{"formula": "Hf2BTe MAX phase", "xc": "r2SCAN", "density [g/cm³]": 11.00, "cohesive energy [eV/atom]": 6.16, "states at Fermi level [per eV per atom]": 0.473}
{"formula": "ScMo2C2H", "sg": "Imm2", "xc": "r2SCAN", "formation energy [eV per atom]": -0.4}
{"formula": "TiTa13C7", "sg": "P3", "case": "(12-32) face", "xc": "r2SCAN", "surface energy [J/m²]": 3.1}
{"formula": "Ni2Al2Ge2O9", "sg": "P-3c1", "xc": "r2SCAN+U", "bulk modulus [GPa]": 238}
{"formula": "PbGe2O6", "sg": "P321", "case": "(21-31) face", "xc": "r2SCAN", "remark": "may be polar", "surface energy [J/m²]": 1.3}
{"formula": "LiMoRuIn", "sg": "F-43m", "xc": "HSE06", "computed band gap [eV]": 0.0}
{"formula": "Ba2CuNbO6", "sg": "Fm-3m", "xc": "r2SCAN+U", "bulk modulus [GPa]": 149}
{"formula": "HoTa3O6", "sg": "P6_322", "case": "temperature: 300", "xc": "Boltzmann equation in the hybrid HSE06", "mean lattice thermal conductivity at 300 K by the Boltzmann equation in HSE06 [W/(m K)]": 28.29, "lattice thermal conductivity in HSE06 at 300 K in the worst direction [W/(m K)]": 9.01, "ratio of the lattice thermal conductivity in HSE06 at 300 K in the best direction to that in the worst": 4.2, "mean width of the phonons, as a share of their frequency, in HSE06 at 300 K [%]": 0.5, "share of the lattice thermal conductivity that is tunnelling between modes at 300 K by the Boltzmann equation in HSE06 [%]": 1.14}
{"formula": "Ge8Se7S", "sg": "P-1", "xc": "strained cells' stresses (r2SCAN+rVV10)", "longitudinal modulus, as AMSET was given it [GPa]": 56}
{"formula": "MgPd3B", "sg": "Pnma", "xc": "r2SCAN", "shear modulus [GPa]": 36, "Young's modulus [GPa]": 101}
{"formula": "Zr2Tc2C3", "sg": "C2/m", "xc": "PBEsol", "shear modulus [GPa]": 140, "Young's modulus [GPa]": 350}
{"formula": "Ag3Au3Ge4Si6P12", "sg": "R3m", "case": "(02-21) surface", "xc": "r2SCAN", "remark": "may be polar", "surface energy [J/m²]": 1.0}